Simulation summary

r²SCAN with hybrid band edges run on a-Al0.6Ga0.4O1.29N0.14/4H-SiC gate stack (remark: a learned potential made the glass) finished: ΔEv (barrier for holes) = 2.513 eV
r²SCAN+rVV10 run on FePt(001) on top of MgGeAs2(001) (remark: this method failed a lab check: work of separation) finished: work of interfacial separation = 2.88 J/m²
r²SCAN+rVV10 run on NbAu2(10-11) on top of AlN(10-10) (remark: this method failed a lab check: work of separation) finished: work of interfacial separation = 2.73 J/m²
r²SCAN+rVV10 run on TiRe(100) on top of PdTe(10-11) finished: work of interfacial separation = 3.22 J/m², shortest interfacial contact distance = 2.68 Å, ΔΦ (TiRe relative to PdTe) = -0.12 eV
r²SCAN+rVV10 run on Fm-3m NiSi2(110) on F-43m AlSb(110) (remark: this method failed a lab check: work of separation) finished: work of interfacial separation = 1.22 J/m²
r²SCAN+rVV10 run on C2/c Pd5B2(100) on P213 CoSi(110) finished: work of interfacial separation = 3.31 J/m², shortest interfacial contact distance = 2.31 Å, ΔΦ (Pd5B2 relative to CoSi) = -0.74 eV
DFT-r2SCAN run on MoSi2 in contact with 3C-SiC(110) finished: interfacial energy σ = 2.30 J/m²
HSE06 with r²SCAN's spin-orbit shift run on GaS/Mo0.25W0.75Se2 heterobilayer finished: theoretical Eg(Mo0.25W0.75Se2) = 1.741 eV, theoretical Eg(GaS) = 3.297 eV
DFT-r2SCAN run on YSi on GaP(110) finished: interfacial energy σ = -0.71 J/m²
r²SCAN+rVV10 run on MgB-terminated MgB2(10−14) (aluminium diboride structure) with an Al(111) overlayer finished: work of separation (WoS) = 1.93 J/m², adhesion energy Wad (capped at twice the metal's surface energy) = 1.93 J/m², interfacial separation = 1.80 Å
r²SCAN+rVV10 run on La2SiO5(100) on top of Ni(110) (remark: this method missed its lab check) finished: bulk static dielectric constant of the film material along the film normal = 13.4, clamped-ion bulk permittivity of the film material in the film thickness direction = 3.68
r²SCAN+rVV10 run on Pm-3m PbTiO3(100) on P-4m2 InGaP2(001) [zincblende (100)] finished: work of interfacial separation = 1.30 J/m², shortest interfacial contact distance = 1.87 Å, interface dipole potential = -0.54 eV